PBE predicts that cubic W5Au3 in Im-3m, No. 229 (remark: doubtful: the cell and its end members may not have kept one structure) has a ΔE_mix vs. Im-3m W and Im-3m Au of 629.7 meV atom⁻¹.
EAM (force field) gives cubic WAu7 in Im-3m, No. 229 (remark: doubtful: the cell and its end members may not have kept one structure) a ΔE_mix vs. Im-3m W and Im-3m Au of 176.3 meV atom⁻¹.
EAM (force field) predicts that W3Au5 in Im-3m (remark: doubtful: the cell and its end members may not have kept one structure) has a ΔE_mix vs. Im-3m W and Im-3m Au of 514.4 meV atom⁻¹.
PET-OMat-S (machine-learned potential) gives WAu3 in Fm-3m (remark: doubtful: the cell and its end members may not have kept one structure) a ΔE_mix vs. Im-3m W and Im-3m Au of 507.7 meV atom⁻¹.